Computed values

Within SCAN, rhombohedral K4CdBi2 in R-3m is found to have an electron effective mass of 0.19 m0.
Within DFT-LDA, monoclinic Sb4TeSe5 in Cm is found to have a minimum optical phonon frequency ω_min at the Γ point (imaginary modes negative) of 49.40 cm⁻¹.